a single Co adatom on one layer of pseudomorphic Cu on Ir(111) was studied in transition-state theory on RPBE with r²SCAN+rVV10's prefactor (remark: not checked against measurements; the search for paths was incomplete; the added element's arrangement is assumed), where its rate per path of hopping in the easiest direction (25 °C) equals 9.1e+10 s⁻¹.

Within r2SCAN, ZnO (P63mc) with La on 1.39% of the Zn sites (5.9×10²⁰ cm⁻³) (periodic array of neutral dopants, at the undoped r2SCAN lattice, no spin-orbit coupling) (remark: the same calculation in HSE06 missed its lab check) is found to have an optical effective mass along c (undoped host with as many electrons in rigid bands) of 0.385 m_e and an optical effective mass perpendicular to c (undoped host with as many electrons in rigid bands) of 0.401 m_e.

Within RPBE//r²SCAN+rVV10, the etch step (*N)3Si(OH) + H2O(g) + H2O(g) → (*N)2Si(OH)2 + *NH + H2O(g) (H2O breaking the Si-N back bond, with a second H2O as the proton's relay) on amorphous Si3N4 slab bearing 4.3 NH2 and 4.3 NH per square nanometer of surface (Si site with initial bond lengths Si-O 1.65 Å and Si-N 1.73, 1.78, 1.79 Å, breaking the 1.78 Å bond, 1.16 nm² cell) (remark: not checked against measurements; its edge-sharing tetrahedra may be unusually reactive; one patch of a glass that a learned potential made; one site of one small amorphous model; the surface is metastable, as it has a lower form) is found to have a reaction energy (from the separated reactants to the separated products) of 0.65 eV and a reaction energy (from the separated reactants to the adsorbed products, before desorption) of 0.45 eV.

a parallel bilayer of CdI2-type ZnI2 midway between AbC AbC and AbC BcA stacking (sites lettered from the bottom, anions in capitals) was studied in rev-vdW-DF2 (remark: not checked against measurements; sensitive to the choice of valence shells), where its energy relative to AbC AbC stacking equals 17.37 meV per unit cell and its interlayer spacing between the facing atomic planes equals 3.626 Å.

Ti migration by the interstitial mechanism in HfSiO4 [I41/amd] (path: the lowest for long-range travel along one line, charge +4) was studied in r2SCAN (remark: depends on the cell's size; not checked against measurements), where its migration barrier equals 1.12 eV.

A Co atom occupying a La lattice site in hexagonal lanthanum oxide (N↑ − N↓ equivalent to 2 μB at q = -2 and 1 μB at q = -3) was studied in r2SCAN (remark: it has rearranged away from the named sites), where its mass-weighted displacement ΔQ between the charge states (-2/-3) equals 3.10 amu^½ Å and its largest displacement of an atom between the charge states (-2/-3) equals 0.27 Å.

Within r2SCAN, Ru-substituting Si at the [001] symmetric tilt Σ5 (310) grain boundary in CsCl-type RuAl (Ru substitutional site, 0.6 Å off the boundary plane, 1 solute/0.84 nm²) (remark: not checked against measurements) is found to have a segregation energy from a substitutional site in bulk RuAl (negative if bound) of 0.19 eV.

A Rh atom occupying an Al lattice site in sapphire (alumina) (charge +1, spin 1/2, about C1 symmetry, nucleus: O with 3 Al at 1.86 to 2.01 Å and 1 Rh at 1.94 Å, 1.94 Å from the atom with the most spin) was studied in PBEsol on HSE06 geometries, where its isotropic ¹⁷O hyperfine coupling a equals -4.73 MHz, its axial ¹⁷O hyperfine coupling b (A∥ = a + 2b) equals -13.6 MHz, its quadrupole coupling eQVzz/h of ¹⁷O equals -4.37 MHz and its net spin on the atom (in its Voronoi cell) equals 0.080 electrons.